| compound | space group | system | method | remark | surface energy [J/m²] |
|---|---|---|---|---|---|
| In2GaAs3 | I-4m2 | (100) facet, film 8.4 angstroms in thickness | PET-OMat-S (machine-learned potential) | - | 0.5 |
| YNaOS | P3m1 | (11-20) facet, film 6.4 angstroms in thickness | LDA | doubtful: it includes the strain energy of another functional's geometry | 0.5 |
| NiPt | R-3m | (11-20) facet, film 9.5 angstroms in thickness | MACE-MPA-0 (machine-learned potential) | - | 2.1 |
| PtPdGeSi | Pmn21 | (100) facet, film 5.4 angstroms in thickness | SevenNet-l3i5 (machine-learned potential) | - | 1.1 |
| In2GaAsSb2 | Imm2 | (010) surface, 13.5 Å film | MACE-MPA-0 (machine-learned potential) | - | 0.4 |
| TlSe-type TlInS2 | - | (100) facet, film 11.6 angstroms in thickness | r²SCAN+rVV10 | - | 0.4 |
| beta-Ga2O3 | C2/m | (100) surface, 12.1 Å film | PBE | - | 0.5 |
| TaWN2 | Pmc21 | (010) facet, film 11.7 angstroms in thickness | PBE | - | 2.4 |
| Mn2Fe3 | C2/m | (001) surface, 8.8 Å film | MEAM (force field) | - | 2.1 |
| MnCoP | Pnma | (010) facet, film 6.8 angstroms in thickness | MACE-MPA-0 (machine-learned potential) | - | 1.9 |
| PdNiSi2 | Pmc21 | (010) surface, 5.8 Å film | PBEsol | - | 2.0 |
| MnP-type NiGe | - | (001) facet, film 11.5 angstroms in thickness | LDA | doubtful: it includes the strain energy of another functional's geometry | 1.9 |
| InGa4Sb5 | R3m | (11-20) surface, 4.4 Å film | RPBE | doubtful: it includes the strain energy of another functional's geometry | 0.2 |
| CrB-type NiB | - | (001) facet, film 7.4 angstroms in thickness | r²SCAN | doubtful: it includes the strain energy of another functional's geometry | 2.7 |
| SnGeO4 | P2/c | (001) facet, film 7.6 angstroms in thickness | r²SCAN | doubtful: it includes the strain energy of another functional's geometry | 1.8 |
| ZnSnAsSb | R3m | (11-20) facet, film 4.3 angstroms in thickness | r²SCAN | - | 0.5 |
| NiIn2 | I4/mcm | (101) facet, film 10.5 angstroms in thickness | PBEsol | doubtful: it includes the strain energy of another functional's geometry | 1.0 |
| NaAlGe | P4/nmm | (100) surface, 10.4 Å film | PET-OMAD-S (machine-learned potential) | - | 0.7 |
| RhPb2 | I4/mcm | (101) surface, 8.9 Å film | r²SCAN | doubtful: it includes the strain energy of another functional's geometry | 0.6 |
| Zn2SSe | Pmc21 | (010) facet, film 20.5 angstroms in thickness | LDA | - | 0.6 |
| HfOs | Pm-3m | (110) facet, film 6.8 angstroms in thickness | PW91 | doubtful: it includes the strain energy of another functional's geometry | 2.5 |
| In5Sb4Bi | R3m | (11-20) facet, film 4.6 angstroms in thickness | SevenNet-l3i5 (machine-learned potential) | - | 0.3 |
| wurtzite AlP | P63mc | (10-10) surface, 10.0 Å film | PBE | - | 0.8 |
| RuNiGe2 | P21/m | (001) surface, 6.3 Å film | PBEsol | - | 1.8 |